Crystal & Symmetry & Case & Functional & Remark & Result \\
\hline
α-alumina & #167 & S_O center, q = 0, point group C2 & r²SCAN & - & average S–Al bond length over 2 bonds to the defect S 2.090 Å; total spin magnetic moment 0 Bohr magnetons \\
HCHO* → HCO* + H* on Ru(0001) with 2.9 trimethylenemethane units per nm² preadsorbed & - & 1.02 nm² cell, tmm: trimethylenemethane & harmonic transition-state theory on optB88-vdW//rev-vdW-DF2 & the same calculation in rev-vdW-DF2 missed its lab check on clean surfaces' barriers; any barrier to entering the layer is left out & decadic logarithm of the reactive sticking coefficient at 300 °C in the absence of blocking by the layer 0.0 \\
Si(001)-2×1 surface without adsorbates & - & band of the Ge-C stretch of CH3 bonded to Ge (mixed with the twist of GeH2 bonded to C and Si; 2 modes per cell) at the reacting site after the step GeH3CH3(g) → GeH2CH3* + H* (at the two atoms of one dimer (bare Si and bare Si)), computational cell 2.4 nm² in area & r²SCAN+rVV10 & the product may have lower forms & harmonic wavenumber of the lowest mode in the band 586 cm^-1; harmonic wave number of the uppermost mode in the band 590 cm^-1 \\
aqueous oxidation of the Si-As bond of SiF3-AsH2 (a cluster model of arsenic-doped silicon) by HO2⁻ & - & microsolvated by 3 additional H2O, c(etchant) = 1 mol/L, oxidation in multiple steps & ωB97M-V/SMD//B3LYP-D4 & this method missed its lab check; no saddle was found, so a constrained structure stands in for it & Eel(TS1, Si-O formation) − Eel(separated reactants) -22.3 kJ/mol \\